Computed values

1. Ba3Ga4Mg4 (space group Immm, No. 71): r²SCAN total magnetic moment per atom 0.04 μB per atom
2. β-antimony tetroxide: HSE06 theoretical bandgap 3.51 eV [expt.: SbO2 (phase not stated): optical gap 2.95 eV (UV spectroscopy)]